Simulation summary

the study of a defect (r2SCAN, against HSE06's band edges, with one trapped carrier's self-interaction removed) gives substitutional Ca on the Na site (CaNa) in Na2ZnF4 (#61) a ΔEf of the defect at midgap under optimal growth conditions for its formation of -0.29 eV. the study of a defect (r2SCAN, against HSE06's band edges) predicts that an interstitial H atom (H_i) in lanarkite-type Pb2O(SeO4) has a ΔEf of the defect at midgap under optimal growth conditions for its formation of 0.89 eV.